| compound | symmetry | case | method | remark | exfoliation energy in HSE06+TS [meV/Å²] |
|---|---|---|---|---|---|
| Te$_3$Y | Cmcm | scheme: MBD-FI, parts: layers | HSE06+TS (on r2SCAN+rVV10's structures) | - | 28.21 |
| β-BrNZr | - | scheme: MBD-FI, parts: layers | HSE06+TS (on r2SCAN+D4's structures) | - | 24.1 |
| Ga$_2$Mg$_2$S$_4$Se | P$\bar{3}$m1 | scheme: MBD-FI, parts: layers | HSE06+TS (on r2SCAN+rVV10's structures) | - | 22.2 |
| orthorhombic GeS | Pnma | scheme: MBD-FI, parts: layers | HSE06+TS | - | 32.4 |
| Na2Mg(SO3)2·2H2O | P-1 | scheme: MBD-FI, parts: layers | HSE06+TS (on r2SCAN+rVV10's structures) | unreliable with an alkali metal | 47.3 |
| BrOV | Pmmn | scheme: MBD-FI, parts: layers | HSE06+TS (on r2SCAN+U+rVV10's structures) | - | 18.3 |
| Bi$_2$O$_4$Sr | C2/m | scheme: MBD-FI, parts: layers | HSE06+TS (on r2SCAN+rVV10's structures) | - | 27.6 |
| 3R-NbSe2 | R3m | scheme: MBD-FI, parts: layers | HSE06+TS (on r2SCAN+rVV10's structures) | - | 32.0 |
| HIMgS | P6$_3$mc | scheme: MBD-FI, parts: layers | HSE06+TS (on r2SCAN+rVV10's structures) | - | 23.5 |
| CN$_2$Pb | Pnma | scheme: MBD-FI, parts: layers | HSE06+TS (on r2SCAN+rVV10's structures) | - | 22.2 |
| rhombohedral Cl$_3$Cr | R$\bar{3}$ | scheme: MBD-FI, parts: layers | HSE06+TS (on r2SCAN+U+rVV10's structures) | - | 12.84 |
| Br$_2$SSr$_2$ | P$\bar{3}$m1 | scheme: MBD-FI, parts: layers | HSE06+TS (on r2SCAN+rVV10's structures) | - | 19.4 |
| S$_3$V | P2$_1$/m | scheme: MBD-FI, parts: layers | HSE06+TS (on r2SCAN+rVV10's structures) | - | 27.74 |
| WSeS | P-3m1 | scheme: MBD-FI, parts: layers | HSE06+TS (on r2SCAN+rVV10's structures) | - | 33.4 |
| AsO2 | Pnma | scheme: MBD-FI, parts: layers | HSE06+TS (on r2SCAN+D4's structures) | - | 49.7 |
| β-BrHfN | - | scheme: MBD-FI, parts: layers | HSE06+TS (on r2SCAN+rVV10's structures) | - | 21.2 |
| PbBiS2F | P4/nmm | scheme: MBD-FI, parts: layers | HSE06+TS (on r2SCAN+rVV10's structures) | - | 37.2 |
| BiBrO$_2$Sn | I4mm | scheme: MBD-FI, parts: layers | HSE06+TS (on r2SCAN+rVV10's structures) | - | 23.0 |
| GaGeSe | R$\bar{3}$m | scheme: MBD-FI, parts: layers | HSE06+TS (on r2SCAN+rVV10's structures) | - | 20.1 |
| Ge$_2$I$_6$Mn | P$\bar{3}$1m | scheme: MBD-FI, parts: layers | HSE06+TS (on r2SCAN+U+rVV10's structures) | - | 12.3 |
| 1T-CrTe$_2$ | P$\bar{3}$m1 | scheme: MBD-FI, parts: layers | HSE06+TS (on r2SCAN+rVV10's structures) | - | 29.27 |
| In$_3$Te$_4$ | R$\bar{3}$m | scheme: MBD-FI, parts: layers | HSE06+TS | - | 19.5 |